Computed values

Pb2Zn2SSe3 in No. 160 / GGA-PBEsol / hole effective mass mh* harmonically averaged over directions: 0.527 m_0
W3S2Se2Te2 in No. 156, 1.5 GPa / rev-vdW-DF2 / hole effective mass mh* harmonically averaged over directions: 0.965 m_0
Ag2MnWO6 in No. 146 / r²SCAN / hole effective mass mh* harmonically averaged over directions: 1.889 m_0 / largest on-site spin moment: 2.840 Bohr magnetons / median ħω of optical transitions: 4.370 eV
K3RbHgP2 in No. 160 / GGA-PBEsol / hole effective mass mh* harmonically averaged over directions: 2.039 m_0
ZnGa2SnO6 in No. 146, +3% uniaxial strain parallel to [11-20] / r²SCAN / hole effective mass mh* harmonically averaged over directions: 1.965 m_0 / strain energy per atom: 7.108 meV atom⁻¹ / σ (uniaxial, tension positive): 7.226 GPa
GeMg3O4 in No. 166 / vdW-DF-C09 (remark: doubtful) / hole effective mass mh* harmonically averaged over directions: 2.908 m_0
GeBi2Te4 in No. 166, ε_biax = +2% in the (10-10) plane, all other strains zero / vdW-DF-C09 / hole effective mass mh* harmonically averaged over directions: 0.099 m_0 / strain energy per atom: 7.828 meV atom⁻¹ / mean in-plane stress σ∥ (positive = tensile): 1.791 GPa
CaH2Te2 in No. 164 / r²SCAN+rVV10 / hole effective mass mh* harmonically averaged over directions: 0.576 m_0 / G_VRH: 5.73 GPa / Young's modulus (Voigt–Reuss–Hill average): 15.17 GPa / elastic modulus C11: 27.01 GPa / elastic modulus C12: 18.59 GPa
Mg2Al2S3Te2 in No. 164 / LDA / hole effective mass mh* harmonically averaged over directions: 0.336 m_0
InGa3Al4As8 in No. 5, 1.5 GPa / r²SCAN / hole effective mass mh* harmonically averaged over directions: 0.202 m_0
Al2SSe2 in No. 109 / rSCAN / hole effective mass mh* harmonically averaged over directions: 0.554 m_0
MgC2 (magnesium dicarbide) in No. 136 / HLE17 / hole effective mass mh* harmonically averaged over directions: 2.656 m_0
Sr3As2O8 in R-3m, on the lattice of Sr3Nb2O8 / GGA-PBEsol / hole effective mass mh* harmonically averaged over directions: 2.333 m_0
PbHfO3 (lead hafnium oxide) in No. 46, shear strain of +3% between the [001] and [010] directions / r²SCAN / hole effective mass mh* harmonically averaged over directions: 1.336 m_0 / strain energy per atom: 1.960 meV atom⁻¹ / shearing stress: 1.387 GPa
CTe2 in P42/mnm, at 1.5 GPa / TASK / hole effective mass mh* harmonically averaged over directions: 0.396 m_0
AlPO2Se2 in No. 1 / MS-PBEl / hole effective mass mh* harmonically averaged over directions: 1.279 m_0
MgLi2SiS4 in I-42m / SCAN / hole effective mass mh* harmonically averaged over directions: 1.440 m_0
Sr2CaHf3O9 in No. 6 / GGA-PBEsol / hole effective mass mh* harmonically averaged over directions: 0.888 m_0
ScAl3BN5 in Cm, on the lattice of GaAl3BN5 / GGA-PBEsol / hole effective mass mh* harmonically averaged over directions: 1.757 m_0
SrCa2As2 in No. 164 / LDA / hole effective mass mh* harmonically averaged over directions: 0.499 m_0
Sn2ZrPbO6 in No. 99, 7.5 GPa / SCAN / hole effective mass mh* harmonically averaged over directions: 0.706 m_0
Rb2SiSb2 in No. 72 / BEEF-vdW / hole effective mass mh* harmonically averaged over directions: 0.733 m_0
Cs3SO4H in No. 215 / TASK / hole effective mass mh* harmonically averaged over directions: 0.707 m_0
Ag5HCl4 in No. 139 / r²SCAN / hole effective mass mh* harmonically averaged over directions: 0.717 m_0
C2N2Se in Pbca, on the lattice of C2N2S / LDA / hole effective mass mh* harmonically averaged over directions: 1.739 m_0
orthorhombic iron disulphide, +1.2% uniaxial strain parallel to [010] / TPSS / hole effective mass mh* harmonically averaged over directions: 0.883 m_0 / strain energy per atom: 2.254 meV atom⁻¹ / σ (uniaxial, tension positive): 4.468 GPa
C10H12P2O8S2 in No. 2 / r²SCAN+D3(BJ) / hole effective mass mh* harmonically averaged over directions: 3.600 m_0
Sr3Al2O6 (tristrontium aluminate) in No. 139, ε_biax = +2.4% in the (100) plane, all other strains zero / MS0 / hole effective mass mh* harmonically averaged over directions: 1.121 m_0
LiAuAl2Se4 in No. 121 / GGA-PBEsol (remark: doubtful) / hole effective mass mh* harmonically averaged over directions: 0.836 m_0
InAlTeSe2 in No. 8 / LDA (remark: doubtful: the gap is so narrow that the bands may be inverted) / hole effective mass mh* harmonically averaged over directions: 0.608 m_0
B8P6SbAs in Amm2, -3.6% uniaxial strain along [001] / GLLB-SC / hole effective mass mh* harmonically averaged over directions: 0.353 m_0
SiH3F2NOS in No. 2, 0.5 GPa / rVV10 (remark: doubtful) / hole effective mass mh* harmonically averaged over directions: 5.145 m_0